DFT results

Task: estimate the rVV10 result for Zr2SSe2Te [P3m1].
Answer: frequency of the lowest Γ-point optical mode (negative values denote imaginary frequencies) 20.06 cm^-1

Q: What does r2SCAN meta-GGA give for Ta2Ba2O7 [C2/m]?
A: The atomic volume is 19.9 A^3/atom.

Q: What does r2SCAN meta-GGA give for RhMo2C [P6_3/mmc]?
A: The atomic volume is 12.9 A^3/atom.

Q: What does PET-OMat-S (machine-learned potential) give for In2Fe2LaB [P4/mmm]?
A: The c44 is 76.95 GPa, the Poisson's ratio from the Hill-averaged bulk and shear moduli is 0.203, the polycrystalline longitudinal elastic wave velocity vl is 4.790 km s⁻¹, the transverse acoustic velocity vT in polycrystalline form is 2.924 km s⁻¹ and the elastic Debye temperature θD is 369.6 K.

Task: estimate the SG4 result for Ge3Si2C [P3m1].
Answer: bulk modulus B0 95 GPa

Task: estimate the PET-OMat-S (machine-learned potential) result for InAl3AsBi3 [Amm2].
Answer: atomic volume 32.4 A^3/atom

Q: What does HSE06 hybrid DFT give for InAlZnTi3 [I4/mmm]?
A: The electronic DOS in a window of about ±0.4 eV centered on the Fermi energy is 0.628 states/eV per atom, the frequency of the highest optical mode at Γ in the computed cell is 290.6 cm^-1 and the mixing energy relative to Ti3ZnAl2 and Ti3ZnIn2 in the P4/mmm structure is 12.42 meV per atom.

Task: estimate the DFT (PBEsol) result for KCs2OBr [P4/mmm].
Answer: directionally averaged hole effective mass (harmonic mean) 0.796 mₑ, Hill shear modulus 10.24 GPa, Hill-averaged Young's modulus 25.90 GPa, c11 37.88 GPa and c12 7.16 GPa

Q: What does MS-PBEl give for Sr4TeSe3 [P4/mmm]?
A: The average electron effective mass is 0.38 mₑ.

Task: estimate the PET-MAD-S 1.6+D3(BJ) (machine-learned potential) result for MgSrBaP2 [Cm].
Answer: bulk modulus B0 44 GPa

Task: estimate the SevenNet-l3i5 (machine-learned potential) result for ScLu2S4 [Cm].
Answer: formation energy from the elements -2.03 eV atom⁻¹

Task: estimate the r2SCAN meta-GGA result for Cu3PtSr2 [R-3m] (keeping the Sr2PtPd3 lattice).
Answer: average nearest-neighbour interatomic distance 2.920 Å and avg. NN distance at the Cu site (6 neighbors) 2.774 Å

Q: What does r2SCAN meta-GGA give for Hf2ZnN [P63/mmc] (at 4.5 GPa)?
A: The frequency of the lowest Γ-point optical mode (negative values denote imaginary frequencies) is 49.93 cm^-1.

Task: estimate the rVV10 result for Zr3SeS5 [R3] (under biaxial strain of -0.5% in the (0001) plane).
Answer: strain energy 0.547 meV per atom and half-trace of the in-plane stress tensor (compression negative) -0.747 GPa

Q: What does HSE06 hybrid DFT give for V2MgO6 [C2/m] (under biaxial strain of +1.6% in the (001) plane) (remark: doubtful: this method may have relaxed the cell to another structure than the given one)?
A: The calculated minimum direct band gap is 4.320 eV.

Task: estimate the r2SCAN meta-GGA result for Sc4Zn3CdSn4 [Imm2].
Answer: atomic volume 20.5 A^3/atom